Computed values

When the perovskite LuGaO$_3$(100) surface (slab thickness = 5.5 Å) is calculated with HSE06, the mean nearest-neighbour (NN) spacing is 1.946 angstrom, the slab thickness between the outermost nuclei is 4.560 angstrom and the minimum distance between any two atoms is 1.869 angstrom.
When Ca2Al2SiGeO8F2 (space group C2) is calculated with HSE06, the average nearest-neighbor distance around Si (CN = 4) is 1.642 angstrom and the average nearest-neighbor distance around Ge (CN = 4) is 1.744 angstrom.